First-principles data

- AlF₆MnTl (P312, trigonal), neutral native aluminum interstitial, 27 atoms/cell: PBEsol+U net spin moment of the cell 16 μB, largest spin moment on one atom 5.163 μB
- Cu₃La₂Si (P6₃/mmc, hexagonal), (10-10)-oriented surface, t_film = 9.5 Å: PBEsol surface energy 1.1 J/m2
- HgSe (Pmn21), (100) surface, 3.9 Å film: HSE06 surface energy 0.0 J/m2
- Cd₂O₅Zn₃ (Imm2, orthorhombic): r2SCAN theoretical widest gap near the Fermi level 0.489 eV, theoretical gap between filled and empty levels 0.489 eV; vs expt.: Cd0.4Zn0.6O (alloy, wurtzite, P63mc): optical gap = 2.95 eV (direct, electrodeposited polycrystalline film, optical transmission)
- Ti3CoS6 (R-3), (11-20) surface, 5.7 Å film: HSE06 work function 5.1 eV
- Zr12InAl3 (P4/mmm), neutral Al interstitial, 32-atom cell: r2SCAN density of states within about 0.4 eV of the Fermi level 0.820 states/eV per atom
- B1 InN: BLYP theoretical gap between filled and empty levels 0.000 eV
- HfZrCN (P3m1), neutral C vacancy (site 2 of 3), 36-atom cell: HSE06 density of states within about 0.4 eV of the Fermi level 0.210 states/eV per atom
- BaLaTe₂ (R-3m, rhombohedral), (11-20)-oriented surface, t_film = 11.6 Å: HSE06 (remark: doubtful: it includes the strain energy of another functional's geometry) surface energy 0.6 J/m2
- Al4AsSb3 (P3m1), (11-20) surface, 6.4 Å film: PBEsol theoretical smallest direct gap 0.541 eV
- BaMnO₄Sr (I4mm, tetragonal), indium incorporated on the manganese sublattice, 1/4 substitution: r2SCAN net spin moment of the cell 2.07 μB, largest spin moment on one atom 2.562 μB
- delafossite YCuO2 (R-3m), Si substituting for O, 6.25% Si: PBEsol net spin moment of the cell 2 μB, largest spin moment on one atom 0.325 μB
- CN₄Ta₅ (P-6m2, hexagonal): r2SCAN formation energy -1.1 eV/atom
- Ag₁₂Ga₃Sn (P4/mmm, tetragonal): r2SCAN (remark: doubtful: the k-mesh, or the interpolation on it, may be too coarse) density of states within about 0.4 eV of the Fermi level 0.331 states/eV per atom
- CuScSrTe₃ (P2₁/m, monoclinic), (0 1 0)-oriented surface, t_film = 8.4 Å: MS1 ionization energy 4.8 eV
- At₂Hg (P4₂/nmc, tetragonal), indium incorporated on the mercury sublattice, 1/8 substitution: SCAN+rVV10 theoretical widest gap near the Fermi level 0.339 eV, theoretical gap between filled and empty levels 0.000 eV
- Al₁₆Rh₇Ti₆ (Fm-3m, cubic), neutral interstitial magnesium atom, 29 atoms/cell: r²SCAN+rVV10 density of states within about 0.4 eV of the Fermi level 0.461 states/eV per atom
- Al₅Cu₇Zr (C2, monoclinic), neutral copper antisite on the aluminum site (next to 4 Al, 6 Cu and 2 Zr), 26 atoms/cell: r2SCAN mean outward shift of the defect site's first shell of neighbours -0.032 Å, largest shift of a host atom 0.101 Å
- Au₃CuMg (C2/c, monoclinic), lead incorporated on the magnesium sublattice, 1/6 substitution: r2SCAN lattice constant a 4.844 Å, lattice constant b 14.71 Å, lattice constant c 4.837 Å, mean distance from the doped site to its 12 nearest neighbours 2.995 Å, change in volume per atom 2.657 %
- Ba₅F₂N₄Ta (Amm2, orthorhombic): PBEsol density of states within about 0.4 eV of the Fermi level 0.252 states/eV per atom
- K₂Mg₂O₇Si₂ (P-31m, trigonal), neutral missing magnesium atom, 39 atoms/cell: r2SCAN mean outward shift of the defect site's first shell of neighbours 0.116 Å, largest shift of a host atom 0.263 Å
- ZrNbMoIr (F-43m): HSE06 density of states within about 0.4 eV of the Fermi level 0.307 states/eV per atom, shear modulus (Hill average) 107.3 GPa, Young's modulus (Hill average) 278.4 GPa, elastic constant C11 438.8 GPa, elastic constant C12 124.2 GPa, elastic constant C44 82.66 GPa
- CaMg₂O₈P₂ (P-3, trigonal), (10-11)-oriented surface, t_film = 3.8 Å: BEEF-vdW (remark: doubtful: it includes the strain energy of another functional's geometry) surface energy 0.6 J/m2
- TiVO4 (P-1): LDA+U largest spin moment on one atom 0.981 μB
- FeRhS₄ (P2₁/c, monoclinic), neutral sulfur antisite on the rhodium site, 24-atom cell, chemical potentials of the pure elements: PET-OMAD-S (machine-learned potential) formation energy 4.4 eV
- PtIn2 (Fm-3m), Ga substituting for In, 1 in 16: r²SCAN+SOC density of states within about 0.4 eV of the Fermi level 0.408 states/eV per atom
- Y5Bi4Se (I4/m), (110) surface, 13.7 Å film: HSE06 theoretical band gap 0.0 eV
- A15 AuTa₃, indium incorporated on the gold sublattice, 1/8 substitution: r2SCAN lattice constant a 5.220 Å, mean distance from the doped site to its 12 nearest neighbours 2.909 Å, change in volume per atom 0.589 %
- orthorhombic CuO₂Sr, lutetium incorporated on the strontium sublattice, 1/8 substitution: r2SCAN substitution energy -1.3 eV
- O₄TiZr (Pmn2₁, orthorhombic): r2SCAN volume 13 Å³/atom
- BaCu₂In (R-3m, rhombohedral), (11-20)-oriented surface, t_film = 6.7 Å: HSE06 density of states within about 0.2 eV of the Fermi level 0.658 states/eV per atom
- Rh₃Sn₂Y (P6mm, hexagonal), zinc incorporated on the tin sublattice, 1/12 substitution: r2SCAN lattice constant a 5.670 Å, lattice constant c 4.194 Å, mean distance from the doped site to its 6 nearest neighbours 2.635 Å, change in volume per atom -0.925 %